Calculated properties

Ca$_{3}$Ag$_{8}$Bi (space group #160) was studied in DFT-r2SCAN, where its density of states at the Fermi energy including spin-orbit interaction equals 0.42 per eV per atom.
LaScPt (space group P4/nmm) was studied in DFT-r2SCAN, where its density of states at the Fermi energy including spin-orbit interaction equals 1.03 per eV per atom and its atomisation energy per atom including spin-orbit effects equals 5.32 eV per atom.
Within DFT-r2SCAN, BaPdAu (space group #187) is found to have a density of states at the Fermi energy including spin-orbit interaction of 0.35 per eV per atom.
Within DFT-r2SCAN, Pd13Sb2 (space group P-1) is found to have a density of states at the Fermi energy including spin-orbit interaction of 0.59 per eV per atom.
Within r2SCAN+rVV10, Cs$_{3}$PaNp$_{2}$Se$_{6}$ (space group #12) is found to have a density of states at the Fermi energy including spin-orbit interaction of 0.40 per eV per atom.
Within DFT-r2SCAN, Ta$_{4}$Nb$_{5}$V (space group #123) is found to have a density of states at the Fermi energy including spin-orbit interaction of 1.31 per eV per atom and an atomisation energy per atom including spin-orbit effects of 6.63 eV per atom.
Within DFT-r2SCAN, MgZrCoIr (space group #216) is found to have a density of states at the Fermi energy including spin-orbit interaction of 0.40 per eV per atom and an atomisation energy per atom including spin-orbit effects of 5.08 eV per atom.
La10Ge3Bi3 (space group P-62m) was studied in DFT-r2SCAN, where its density of states at the Fermi energy including spin-orbit interaction equals 0.65 per eV per atom.
CuAu (space group I41/amd) was studied in DFT-r2SCAN, where its density of states at the Fermi energy including spin-orbit interaction equals 0.29 per eV per atom.
Y2AuSb4 (space group P-4m2) was studied in r2SCAN+rVV10, where its density of states at the Fermi energy including spin-orbit interaction equals 0.39 per eV per atom.
Within DFT-r2SCAN, Mg$_{3}$AuAl$_{3}$Ge$_{2}$ (space group #189) is found to have a density of states at the Fermi energy including spin-orbit interaction of 0.20 per eV per atom.
RhIrO$_{4}$ (space group #65) was studied in DFT-r2SCAN, where its density of states at the Fermi energy including spin-orbit interaction equals 0.43 per eV per atom and its atomisation energy per atom including spin-orbit effects equals 4.84 eV per atom.
Pt8In2Bi (space group P4/mmm) was studied in DFT-r2SCAN, where its density of states at the Fermi energy including spin-orbit interaction equals 0.41 per eV per atom.
Within DFT-r2SCAN, Ta$_{2}$MnNi$_{9}$ (space group #123) is found to have a density of states at the Fermi energy including spin-orbit interaction of 0.18 per eV per atom and an atomisation energy per atom including spin-orbit effects of 5.22 eV per atom.
Within DFT-r2SCAN, In3GaSn2 (space group Cmmm) is found to have a density of states at the Fermi energy including spin-orbit interaction of 0.44 per eV per atom.
Within DFT-r2SCAN, CaScAgSn (space group #216) is found to have a density of states at the Fermi energy including spin-orbit interaction of 0.53 per eV per atom.